Computed values

With DFT (r2SCAN), we obtain for the 14 O atoms (those within 4 Å of the defect) at an O vacancy (charge 0; the missing O was bonded to 1 Ga and 3 Zn; nearest metals Zn at 1.7 Å, Zn at 1.8 Å, Ga at 1.8 Å, Zn at 2.6 Å and In at 3.4 Å) in InGaZnO4 with an amorphous structure (remark: not checked against measurements; a learned potential made the glass) a mean O 1s binding energy shift in the initial-state approximation, relative to the same atoms without the defect of -0.04 eV.